{"formula": "Ba₃CaMg₅Bi₆", "sg": "P31m", "case": "start: r²SCAN", "xc": "GW (G0W0 from r2SCAN)", "calculated band gap [eV]": 1.42}
{"formula": "CsGaP₂", "sg": "P4̄2₁m", "xc": "DFT-LDA", "magnetization M [μ_B/atom]": 0.00}
{"formula": "NaBi₃S₄", "sg": "C2/m", "xc": "optB86b-vdW", "volume [Å^3/atom]": 24.6}
{"formula": "Be₂SiS₄", "sg": "I4̄", "xc": "r²SCAN", "crystallographic density D_x [g/cm³]": 2.44, "energy above the convex hull of competing phases [meV per atom]": 56, "cohesive energy (E_coh) [eV atom⁻¹]": 4.41}
{"formula": "MgCu₄Sb₂", "sg": "P4/mmm", "xc": "r2SCAN, from the Fermi surface", "⟨ω_p⟩ [eV]": 2.97}
{"formula": "SiTe₂O₈", "sg": "P2₁", "xc": "HSE", "volume [Å^3/atom]": 11.0}
{"formula": "BaSrMn₂O₆", "sg": "Fm3̄m", "xc": "r2SCAN+U", "maximum magnetic moment on an individual atom [μ_B]": 2.55, "magnetization [T]": 0.00, "energy of the lowest non-ferromagnetic order relative to the ferromagnetic state [meV per magnetic atom]": -54}
{"formula": "Nb₂Mo", "sg": "I4/mmm", "case": "spin-orbit: if heavy", "xc": "anisotropic Eliashberg theory in r2SCAN", "anisotropic Eliashberg T_c (r2SCAN, with any spin-orbit correction) [K]": 2.8}
{"formula": "Sr2Bi2ZnTi3O12", "sg": "Cmm2", "case": "(100) surface", "xc": "r²SCAN", "surface energy per unit area [J/m2]": 1.53}
{"formula": "NiTiSi₂O₇", "sg": "P1", "xc": "r2SCAN+U", "remark": "the magnetic order is undecided", "magnetization M [μ_B/atom]": 0.00}
{"formula": "GaB₄N₅", "sg": "P3", "xc": "r²SCAN", "magnetization M [μ_B/atom]": 0.00}
{"formula": "Sb₂TeS₂", "sg": "R3̄m", "xc": "HSE", "calculated smallest direct band-gap energy E_g,dir [eV]": 1.26}